Calculated properties

Q: What does AM05 give for the (010) surface of HfIn2 (space group Cmmm) (20.2 Å film)?
A: The electron work function is 3.66 eV.

Task: estimate the GGA-PBEsol result for a LaRhGe2(001) slab (space group Cmcm) (6.5-Å-thick slab).
Answer: electron work function 3.96 eV

Q: What does HSE06 hybrid DFT give for a CaZrIr2(110) slab (space group P4/mmm) (11.4-Å-thick slab)?
A: The electron work function is 3.71 eV.

Task: estimate the HSE06 hybrid DFT result for a Sc3Ir2Sn(101) slab (space group P4/mmm) (9.0-Å-thick slab).
Answer: electron work function 3.32 eV

Q: What does GGA-PBEsol give for a V2Sn(110) slab (space group I4/mmm) (6.9-Å-thick slab)?
A: The electron work function is 4.56 eV.

Q: What does HSEsol give for a hcp Ru(10-11) slab (space group P6_3/mmc) (8.2-Å-thick slab)?
A: The electron work function is 5.05 eV.
Experiment gives Ru (hcp, P63/mmc) a work function of 4.52 eV (photoelectric).

Task: estimate the GGA-PBEsol result for a Zr4PtSi(101) slab (space group P4/mcc) (8.3-Å-thick slab).
Answer: electron work function 3.68 eV

Q: What does HSE06 hybrid DFT give for a Ba3Ga2Ge2(010) slab (space group Immm) (5.0-Å-thick slab)?
A: The electron work function is 2.22 eV.